Calculated properties

Ga2TaSbO8 [Cmmm], (010) surface, ending in 2 O over Ga2TaSbO4; r²SCAN; direction-averaged surface stress (tensile positive): 1.9 N/m
C6H4AgN5 [P-1], (021) surface, ending in 2 H (out of AgCNH2) over C2N (out of C3N2H), half a plane of N, half a plane of C, half a plane of N, CNH (out of C3N2H), AgCN (out of AgCNH2) and H; r²SCAN+rVV10; direction-averaged surface stress (tensile positive): -0.1 N/m
CdZnSe2 [P3m1], (11-20) surface, ending in CdZnSe2 over CdZnSe2; r²SCAN+rVV10; direction-averaged surface stress (tensile positive): 0.5 N/m
C3Ti3V [No. 63], (001) slab, C3Ti3V-terminated, with C3Ti3V beneath; r²SCAN; direction-averaged surface stress (tensile positive): 2.2 N/m
ScTi2N [Cmmm], (010) surface, ending in Ti over ScN; r²SCAN; direction-averaged surface stress (tensile positive): -0.3 N/m
Mo3Ir [Pm-3n], (100) surface, ending in half a plane of Mo over Mo2Ir; r²SCAN; direction-averaged surface stress (tensile positive): 3.1 N/m
Mn3Pt [No. 139], (101) slab, terminated by half a plane of Mn, with Mn and Pt beneath; r²SCAN; direction-averaged surface stress (tensile positive): 1.6 N/m
Ca5Zn2In [I4/mcm], (001) surface, ending in half a plane of In over 2 Ca; r²SCAN; direction-averaged surface stress (tensile positive): -0.2 N/m
As4Sc5Te [No. 71], (001) slab, terminated by half a plane of ScTe, with As beneath; r²SCAN; direction-averaged surface stress (tensile positive): 1.4 N/m
BBaLaS4 [No. 11], (10-1) slab, B-terminated, with S beneath; r²SCAN; direction-averaged surface stress (tensile positive): 0.8 N/m
CsCl-type AlPd, (100) slab, terminated by half a plane of Pd, with Al beneath; r²SCAN; direction-averaged surface stress (tensile positive): 2.0 N/m
CuAl5S8 [F-43m], (110) surface, ending in S (out of AlS2) over AlS (out of AlS2) and CuAl3S4; r²SCAN; direction-averaged surface stress (tensile positive): 0.2 N/m
Ir2LaMg5 [No. 71], (011) slab, terminated by half a plane of Mg, with Ir beneath; r²SCAN; direction-averaged surface stress (tensile positive): 1.8 N/m
Sc3IrC4 [Immm], (001) surface, ending in Sc over 2 C; r²SCAN; direction-averaged surface stress (tensile positive): 2.3 N/m
CsCl-type barium monosulfide, (211) slab, terminated by half a plane of BaS, with BaS beneath; r²SCAN+rVV10; direction-averaged surface stress (tensile positive): 2.1 N/m
LaYb3S6 [P21/m], (100) surface, ending in S over YbS; r²SCAN+rVV10; direction-averaged surface stress (tensile positive): 0.3 N/m